Sc2CuAgO4 (space group C2/m), at a pressure of 4.5 GPa by DFT-r2SCAN => longest distance from Cu to its first shell of neighbours 1.848 Å, change in volume -3.083 %